{"formula": "a-InGaZnO4 at a low density of 5.53 g/cm³", "case": "O atom (bonded to 1 In and 2 Zn; 3.51 Å from the defect) at an O vacancy (charge +2; the missing O was bonded to 1 Ga and 3 Zn; nearest metals Ga at 2.3 Å, Zn at 2.6 Å, Zn at 3.1 Å, Zn at 3.5 Å and Ga at 3.6 Å)", "xc": "r2SCAN", "remark": "not checked against measurements; a learned potential made the glass; without the cell's charged background, about 0.2 eV higher per unit of positive charge; with the core hole its sign may differ", "initial-state O 1s binding-energy shift (relative to its element's mean in the defect-free film) [eV]": -0.50, "initial-state O 1s binding-energy shift (relative to the same atom without the defect) [eV]": 0.21}